Simulation summary

| crystal | symmetry | system | functional | remark | result |
|---|---|---|---|---|---|
| two-atom system of uncharged Zn and Sn in free space | - | lowest state identified, negative values mean the tin end is negative | scalar-relativistic r2SCAN | - | μ(R = 1.3 Å) 0.07 D; μ(R = 1.4 Å) -0.17 D; μ(R = 1.5 Å) -0.40 D; μ(R = 1.6 Å) -0.60 D; μ(R = 1.8 Å) -0.92 D; μ(R = 2 Å) -1.16 D |
| interstitial C at the asymmetric 33.6° grain boundary (-2 -13 5)/(-3 -3 2) (Σ33) in bcc Mo | - | site ranked 16 of 76 from the most stable by a learned potential, 0.72 solute atoms per nm² | RPBE | not checked against measurements | segregation energy relative to the most stable bulk Mo site (negative = bound) -1.64 eV |
| Ru(0001) with one fcc-bound H atom per top-layer Ru atom | - | Cl atom (bonded to 3 Ru of the surface) of adsorbed atomic Cl, θ = 0.99 nm⁻² | PBEsol ΔSCF on r2SCAN+rVV10 geometries | not checked against measurements | Cl 2p3/2 core-level shift (CLS) from Cl bound to H in gas-phase HCl after conversion to the vacuum scale by adding the adsorbate-free surface's work function -3.81 eV |
| a-InZnO (In:Zn = 1:2) | - | In atom (bonded to 6 O; 3.93 Å from the defect) at an O vacancy holding one H (charge -1; as H on metal; the missing O was bonded to 1 In and 3 Zn; nearest metals In at 1.9 Å, Zn at 1.9 Å, Zn at 2.3 Å, Zn at 2.4 Å and Zn at 3.6 Å) | DFT-r2SCAN | such values missed their lab check, which had only other elements; a learned potential made the glass; it may ionize in a larger cell; metals trap two of the electrons, and in HSE06 such forms are almost never as stable as charge +1 | ¹¹⁵In NMR quadrupolar coupling parameter C_Q -218 MHz; quadrupolar asymmetry parameter ηQ 0.89 |
| indium gallium zinc oxide | P2/m, monoclinic | (Fᵢ + F_O) complex, Ga and Zn ordered in rows, charge +2, spin 1, on the O site with 2 Ga and 2 Zn at a mean 1.99 Å, about C1 symmetry, nucleus: O with 1 Ga at 1.94 Å and 2 Zn at 2.05 Å, with the most spin | r2SCAN on HSE06 geometries | the defect's images may have set the spin's place | quadrupolar coupling constant χ of oxygen-17 -8.79 MHz; spin density integrated over the atom's Voronoi cell 0.619 electrons |
| adsorbate-free buckled-dimer Si(100)-p(2×2) surface | - | one impact of a neutral 5 eV Cl atom, arriving at 90° to the surface plane, directed at a point 0.1 Å from the highest silicon atom, line of approach 0.10 Å from top Si and 1.82 Å from Si 1.4 Å down from the top, target at 0 K | r2SCAN molecular dynamics | one trajectory, not a mean | final kinetic energy of the remaining atoms after 339 fs 3.09 eV; ΔPE at the last time step (339 fs) 0.49 eV; energy lost to the surrounding solid (modeled as damping) by the end of the simulation at 339 fs 1.45 eV |
| CuAu-ordered GaAlAs2 | P-4m2 | H on As's site, an ordered alloy | DD-RSH-CAM | a further charge may be stable | highest stable charge q 2 e; lowest stable defect charge state -2 e |
| mono-Cl-terminated Ge(100)-(2×1) (one Cl bonded to each dimer atom) | - | etch step (*Ge)2(*GeCl)GeCl + HCl(g) → (*Ge)(*GeCl)GeCl2 + *GeH (HCl breaking the Ge-Ge back bond), surface unit cell of 1.28 nm² | transition-state theory on RPBE//r2SCAN+rVV10 | r2SCAN+rVV10 missed its lab check on barriers | log10 of the pseudo-first-order rate constant in s⁻¹ per free site, from the gas at 1 Torr and 25 °C -33.0; log10 of the pseudo-first-order rate constant in s⁻¹ per free site, from the gas at 1 Torr and 250 °C -17.7; log10 of the pseudo-first-order rate constant in s⁻¹ per free site, from the gas at 1 Torr and 600 °C -9.3 |
| polar orthorhombic (Pca21) HfO2 with Sc on 12.5% of the cation sites and compensating vacancies on 3.12% of the O sites | - | stress-free, one quasi-random Hf28Sc4O62 cell, single domain, axis 1 the long one and 3 along the polarization as counted from fluorite | DFT-r2SCAN | not checked against measurements | e33 -0.87 C/m²; e31 -1.13 C/m²; e32 -1.03 C/m²; e15 -0.12 C/m²; e24 0.57 C/m² |
| gas-phase dissociative ionization e⁻ + In(MeCp) → In + MeCp⁺ + 2 e⁻ | - | - | ωB97M-V//ωB97X-D3(BJ) | not checked against measurements; a ground state's spin is unsure | 0 K thermochemical threshold energy 11.04 eV |
| oxygen interstitial defect in a-In-Ga-O, In/Ga = 1/2 | - | peroxo species when q = 0, r(O–Ga) = 1.88, 2.12 Å and, for the partner atom, r(O′–Ga) = 2.00, 2.01 Å | HSE06 (relaxed in HSE06) | a learned potential made the glass; not checked against measurements, and a related check on crystals missed; the RPA puts such levels lower in energy; one site in one model; includes a lasting rearrangement of the glass | Ec − ε(0/2−) 1.54 eV |
| gaseous MnBr2 | - | name: manganese dibromide | ωB97X-D3(BJ) | - | center–ligand internuclear distance R(Mn–Br) 2.324 Å; Br–Mn–Br interatomic angle 180 degrees |